{"formula": "Cu3Ag5", "sg": "Pmm2, #25", "case": "gold on the copper site (site 2 of 2), site fraction 1/12", "xc": "r²SCAN", "substitution energy [eV]": -0.2}
{"formula": "In3Ti4", "sg": "P63/m, #176", "case": "(10-10) facet, 13.8 Å slab", "xc": "r²SCAN+D3(BJ)-ATM", "density of states within about 0.2 eV of the Fermi level [states/eV per atom]": 1.164}
{"formula": "Pd3W", "case": "(100)-oriented film, thickness ≈ 9 Å, indexed as {0001} in the underlying hexagonal cell, Ni substituted for the outermost Pd", "xc": "HSE06", "work function [eV]": 5.0}
{"formula": "Sn2OFBr", "sg": "Cmme, #67", "case": "(1 1 0) facet, 10.3 Å slab", "xc": "r²SCAN", "ionization energy [eV]": 5.5}
{"formula": "IrZr2P", "sg": "P21/m, #11", "case": "(0 1 0) facet, 3.8 Å slab", "xc": "GGA-PBEsol", "work function [eV]": 3.8}
{"formula": "ZnIrScY", "case": "(110)-oriented film, about 10 Å thick, with zirconium in place of the outermost scandium", "xc": "BEEF-vdW", "work function [eV]": 3.6}
{"formula": "AuPd3Ca2", "sg": "R-3m, #166", "case": "neutral calcium-on-gold antisite, 24-atom simulation cell", "xc": "r²SCAN", "mean outward shift of the defect site's first shell of neighbours [Å]": -0.001, "largest shift of a host atom [Å]": 0.147}
{"formula": "Al12NiRu", "sg": "Amm2, #38", "case": "neutral ruthenium self-interstitial, 28-site supercell, all Δμ = 0 relative to the elemental phases", "xc": "OFR2", "remark": "doubtful: it includes the strain energy of another functional's geometry", "defect formation energy [eV]": -0.4}
{"formula": "Si4C", "sg": "Imm2, #44", "case": "gallium on the silicon site (site 2 of 5), site fraction 1/40", "xc": "r²SCAN", "density of states within about 0.4 eV of the Fermi level [states/eV per atom]": 0.080}
{"formula": "Zr2AlN", "sg": "R-3m", "case": "(11-20) surface, 9.6 Å film", "xc": "optB88-vdW", "work function [eV]": 2.9}
{"formula": "Zr3Hf3C4N2", "sg": "P-3m1, #164", "case": "neutral vacant zirconium site (next to 3 C and 3 N), 36-site supercell, all Δμ = 0 relative to the elemental phases", "xc": "r²SCAN", "defect formation energy [eV]": 6.5}
{"formula": "Mg4ZnSTe2Se2", "sg": "P1", "xc": "r²SCAN", "density [g/cm³]": 3.695, "mean distance to the nearest neighbour [Å]": 2.513, "lattice constant a [Å]": 6.018, "lattice constant b [Å]": 7.352, "lattice constant c [Å]": 7.376, "mean distance from Se to its 4 nearest neighbours [Å]": 2.561}
{"formula": "manganese aluminum (MnAl)", "sg": "Pm-3m, #221", "case": "zinc on the aluminum site, site fraction 1/16", "xc": "r²SCAN", "remark": "doubtful", "net spin moment of the cell [μB]": 52.17}
{"formula": "CrTi3N4", "sg": "R-3m, #166", "case": "(11-20) facet, 4.5 Å slab", "xc": "r²SCAN", "remark": "doubtful", "work function [eV]": 3.8}
{"formula": "L12 Rh3Ta", "sg": "Pm-3m, #221", "case": "aluminum on the rhodium site, with 16.7% aluminum", "xc": "MS-PBEl", "density of states within about 0.4 eV of the Fermi level [states/eV per atom]": 0.499}
{"formula": "potassium dititanate (K2Ti2O5)", "sg": "C2/m, #12", "case": "sulfur on the oxygen site (next to 1 Ti), site fraction 1/20", "xc": "WC", "calculated widest gap near the Fermi level [eV]": 2.835, "calculated gap between filled and empty levels [eV]": 2.835}